{"formula": "B2 RuAl", "case": "single niobium impurity atom", "xc": "DFT (r2SCAN)", "remark": "it replaces Al", "solution enthalpy at the solid solubility limit [eV]": 0.03, "solute-induced volume change [Å³ per solute atom]": 5.4, "strongest solute–vacancy binding energy among neighboring sites [eV]": -0.12}
{"formula": "HfZr₂NiRh₂Al₃(011) surface", "sg": "Amm2, orthorhombic", "case": "outermost layer Rh, subsurface Zr", "xc": "DFT (r2SCAN)", "work function [eV]": 3.9}
{"formula": "NaMn(CN)₃(01-12) surface", "sg": "R-3, rhombohedral", "case": "outermost layer Na (out of NaC), subsurface N, C (out of NaC) and N", "xc": "DFT (r2SCAN)", "work function [eV]": 5.2}
{"formula": "CrB-type ZrPd(010) surface", "case": "outermost layer Zr, subsurface Pd", "xc": "DFT (r2SCAN)", "directionally averaged tensile surface stress [N/m]": 1.6}
{"formula": "Ga₂SbP", "sg": "I-42d, tetragonal", "case": "P on the Ga site", "xc": "hybrid DFT (HSE06)", "transition level ε(2+/1+) measured from the VBM [eV]": 0.56, "transition level ε(2+/1+) measured down from the CBM [eV]": 1.04, "transition level ε(1+/0) measured from the VBM [eV]": 0.79, "transition level ε(1+/0) measured down from the CBM [eV]": 0.81, "transition level ε(0/1−) measured from the VBM [eV]": 1.42, "transition level ε(0/1−) measured down from the CBM [eV]": 0.18}
{"formula": "TiGeO₄", "sg": "Cmmm, orthorhombic", "case": "H interstitial, at the defect's most favorable μ limit", "xc": "r²SCAN with HSE06 band edges", "remark": "further charges may be stable", "formation energy with the Fermi level at midgap [eV]": -0.26}
{"formula": "SrBi2O6", "sg": "P63/mcm", "case": "(0001) surface, ending in half a plane of Sr over 3 O, from the bulk band edges", "xc": "DFT (r2SCAN)", "E_vac − E_CBM [eV]": 3.8}
{"formula": "rock-salt PbTe", "sg": "Fm-3m, cubic", "case": "interstitial Pb", "xc": "r²SCAN+rVV10 with HSE06 band edges", "remark": "further charges may be stable", "E_ZPL (hole capture, initial charge 0) [eV]": 0.88, "relaxation energy for hole capture in charge state 0 [eV]": 0.19, "average phonon energy for hole capture in charge state 0 [meV]": 9, "classical nonradiative hole-trapping barrier (defect charge 0 before capture) [eV]": 0.60, "vertical emission energy for radiative hole capture by the 0 state [eV]": 0.69, "photoluminescence linewidth at 300 K for recombination of a valence-band hole with the defect in charge state 0 [eV]": 0.24}